Crystal & Symmetry & Theory & Result \\
\hline
tetragonal Sr2Pd7ZnP3 & I-4m2 & r2SCAN & imaginary dielectric function ε2 (interband only) at 0.5 eV 42; imaginary dielectric function ε2 (interband only) at 0.75 eV 37; imaginary dielectric function ε2 (interband only) at 1 eV 53; imaginary dielectric function ε2 (interband only) at 1.25 eV 29; imaginary dielectric function ε2 (interband only) at 1.5 eV 18; imaginary dielectric function ε2 (interband only) at 2 eV 16 \\
HgPu2O2 & I4/mmm & r2SCAN & imaginary dielectric function ε2 (interband only) at 3 eV 3.0; imaginary dielectric function ε2 (interband only) at 5 eV 5.5 \\
trigonal HfRh3Zn2 & P-3m1 & r2SCAN & imaginary dielectric function ε2 (interband only) at 3 eV 14; imaginary dielectric function ε2 (interband only) at 5 eV 9.7 \\
tetragonal CaTiIr2Si & I-4m2 & r2SCAN & imaginary dielectric function ε2 (interband only) at 0.5 eV 34; imaginary dielectric function ε2 (interband only) at 0.75 eV 25; imaginary dielectric function ε2 (interband only) at 1 eV 20; imaginary dielectric function ε2 (interband only) at 1.25 eV 26; imaginary dielectric function ε2 (interband only) at 1.5 eV 19; imaginary dielectric function ε2 (interband only) at 2 eV 10 \\
tetragonal Nb2PtAu & I4/mmm & r2SCAN & imaginary dielectric function ε2 (interband only) at 3 eV 15; imaginary dielectric function ε2 (interband only) at 5 eV 9.2 \\
tetragonal Ti2MoRu & P4/mmm & r2SCAN & imaginary dielectric function ε2 (interband only) at 0.5 eV 86; imaginary dielectric function ε2 (interband only) at 0.75 eV 47; imaginary dielectric function ε2 (interband only) at 1 eV 21; imaginary dielectric function ε2 (interband only) at 1.25 eV 18; imaginary dielectric function ε2 (interband only) at 1.5 eV 22; imaginary dielectric function ε2 (interband only) at 2 eV 26 \\
Zr2MnFe & Fm-3m & r2SCAN & imaginary dielectric function ε2 (interband only) at 3 eV 13; imaginary dielectric function ε2 (interband only) at 5 eV 11 \\
Ni3C & R-3c & r2SCAN & imaginary dielectric function ε2 (interband only) at 0.5 eV 94; imaginary dielectric function ε2 (interband only) at 0.75 eV 45; imaginary dielectric function ε2 (interband only) at 1 eV 31; imaginary dielectric function ε2 (interband only) at 1.25 eV 26; imaginary dielectric function ε2 (interband only) at 1.5 eV 21; imaginary dielectric function ε2 (interband only) at 2 eV 16 \\
orthorhombic CaPdZn2Ga & Imm2 & r2SCAN & imaginary dielectric function ε2 (interband only) at 0.5 eV 65; imaginary dielectric function ε2 (interband only) at 0.75 eV 50; imaginary dielectric function ε2 (interband only) at 1 eV 30; imaginary dielectric function ε2 (interband only) at 1.25 eV 27; imaginary dielectric function ε2 (interband only) at 1.5 eV 20; imaginary dielectric function ε2 (interband only) at 2 eV 12 \\
tetragonal ordered Hf0.75Ti0.25Fe & P4/mmm & r2SCAN & imaginary dielectric function ε2 (interband only) at 0.5 eV 56; imaginary dielectric function ε2 (interband only) at 0.75 eV 32; imaginary dielectric function ε2 (interband only) at 1 eV 26; imaginary dielectric function ε2 (interband only) at 1.25 eV 25; imaginary dielectric function ε2 (interband only) at 1.5 eV 22; imaginary dielectric function ε2 (interband only) at 2 eV 23 \\
orthorhombic HfRhAl2 & Cmcm & r2SCAN & imaginary dielectric function ε2 (interband only) at 3 eV 11; imaginary dielectric function ε2 (interband only) at 5 eV 8.9 \\
rhombohedral NaZr2AsTe2 & R-3m & r²SCAN+rVV10 & imaginary dielectric function ε2 (interband only) at 3 eV 7.6; imaginary dielectric function ε2 (interband only) at 5 eV 7.7 \\
cubic Fe3Ni & Fm-3m & r2SCAN & imaginary dielectric function ε2 (interband only) at 3 eV 13; imaginary dielectric function ε2 (interband only) at 5 eV 6.0 \\
CaZn2Al2 & P4/nmm & r2SCAN & imaginary dielectric function ε2 (interband only) at 0.5 eV 29; imaginary dielectric function ε2 (interband only) at 0.75 eV 22; imaginary dielectric function ε2 (interband only) at 1 eV 16; imaginary dielectric function ε2 (interband only) at 1.25 eV 13; imaginary dielectric function ε2 (interband only) at 1.5 eV 12; imaginary dielectric function ε2 (interband only) at 2 eV 23 \\
cubic YMgZnAl & F-43m & r2SCAN & imaginary dielectric function ε2 (interband only) at 3 eV 19; imaginary dielectric function ε2 (interband only) at 5 eV 4.7 \\
V2BC & Cmcm & r2SCAN & imaginary dielectric function ε2 (interband only) at 3 eV 16; imaginary dielectric function ε2 (interband only) at 5 eV 12 \\
orthorhombic IrAuB & Fddd & r2SCAN & imaginary dielectric function ε2 (interband only) at 3 eV 14; imaginary dielectric function ε2 (interband only) at 5 eV 8.6 \\
orthorhombic MgIrP & Pnma & r2SCAN & imaginary dielectric function ε2 (interband only) at 0.5 eV 25; imaginary dielectric function ε2 (interband only) at 0.75 eV 15; imaginary dielectric function ε2 (interband only) at 1 eV 16; imaginary dielectric function ε2 (interband only) at 1.25 eV 19; imaginary dielectric function ε2 (interband only) at 1.5 eV 20; imaginary dielectric function ε2 (interband only) at 2 eV 14 \\
rhombohedral AuIn2Ga & R3m & r2SCAN & imaginary dielectric function ε2 (interband only) at 0.5 eV 64; imaginary dielectric function ε2 (interband only) at 0.75 eV 75; imaginary dielectric function ε2 (interband only) at 1 eV 53; imaginary dielectric function ε2 (interband only) at 1.25 eV 51; imaginary dielectric function ε2 (interband only) at 1.5 eV 33; imaginary dielectric function ε2 (interband only) at 2 eV 17 \\
rhombohedral HfNb2Cr8Al & R3m & r2SCAN & imaginary dielectric function ε2 (interband only) at 0.5 eV 71; imaginary dielectric function ε2 (interband only) at 0.75 eV 55; imaginary dielectric function ε2 (interband only) at 1 eV 45; imaginary dielectric function ε2 (interband only) at 1.25 eV 43; imaginary dielectric function ε2 (interband only) at 1.5 eV 41; imaginary dielectric function ε2 (interband only) at 2 eV 42 \\
MgCu4As2 & P42/mnm & r2SCAN & imaginary dielectric function ε2 (interband only) at 3 eV 15; imaginary dielectric function ε2 (interband only) at 5 eV 8.1 \\
HfZr4Cu & P4/mmm & r2SCAN & imaginary dielectric function ε2 (interband only) at 3 eV 13; imaginary dielectric function ε2 (interband only) at 5 eV 8.3 \\
rhombohedral Sc4PdAu2Zn & R-3m & r2SCAN & imaginary dielectric function ε2 (interband only) at 3 eV 7.5; imaginary dielectric function ε2 (interband only) at 5 eV 9.0 \\
Y8GeSe4S3 & R-3m & r2SCAN & imaginary dielectric function ε2 (interband only) at 0.5 eV 43; imaginary dielectric function ε2 (interband only) at 0.75 eV 15; imaginary dielectric function ε2 (interband only) at 1 eV 20; imaginary dielectric function ε2 (interband only) at 1.25 eV 9.4; imaginary dielectric function ε2 (interband only) at 1.5 eV 6.0; imaginary dielectric function ε2 (interband only) at 2 eV 3.4 \\
tetragonal Zr2CN & P4/mmm & r2SCAN & imaginary dielectric function ε2 (interband only) at 3 eV 5.5; imaginary dielectric function ε2 (interband only) at 5 eV 10 \\
Ag3FeO4 & I-42m & r²SCAN+U & imaginary dielectric function ε2 (interband only) at 0.5 eV 37; imaginary dielectric function ε2 (interband only) at 0.75 eV 22; imaginary dielectric function ε2 (interband only) at 1 eV 7.3; imaginary dielectric function ε2 (interband only) at 1.25 eV 3.0; imaginary dielectric function ε2 (interband only) at 1.5 eV 1.6; imaginary dielectric function ε2 (interband only) at 2 eV 0.78 \\
trigonal Sc2C (discandium carbide) & P-31m & r2SCAN & imaginary dielectric function ε2 (interband only) at 3 eV 8.5; imaginary dielectric function ε2 (interband only) at 5 eV 7.0 \\
tetragonal Sc2TiIr5B2 & P4/mbm & r2SCAN & imaginary dielectric function ε2 (interband only) at 0.5 eV 20; imaginary dielectric function ε2 (interband only) at 0.75 eV 14; imaginary dielectric function ε2 (interband only) at 1 eV 14; imaginary dielectric function ε2 (interband only) at 1.25 eV 19; imaginary dielectric function ε2 (interband only) at 1.5 eV 18; imaginary dielectric function ε2 (interband only) at 2 eV 22 \\
MnCoIrGa & F-43m & r2SCAN & imaginary dielectric function ε2 (interband only) at 3 eV 19; imaginary dielectric function ε2 (interband only) at 5 eV 9.3 \\
monoclinic Sr2PdAg2 & C2/m & r2SCAN & imaginary dielectric function ε2 (interband only) at 0.5 eV 54; imaginary dielectric function ε2 (interband only) at 0.75 eV 30; imaginary dielectric function ε2 (interband only) at 1 eV 21; imaginary dielectric function ε2 (interband only) at 1.25 eV 15; imaginary dielectric function ε2 (interband only) at 1.5 eV 15; imaginary dielectric function ε2 (interband only) at 2 eV 12 \\
hexagonal Laves phase TaCr2 & - & r2SCAN & imaginary dielectric function ε2 (interband only) at 3 eV 24; imaginary dielectric function ε2 (interband only) at 5 eV 12 \\
orthorhombic LaPd5In2 & Immm & r2SCAN & imaginary dielectric function ε2 (interband only) at 3 eV 12; imaginary dielectric function ε2 (interband only) at 5 eV 6.3 \\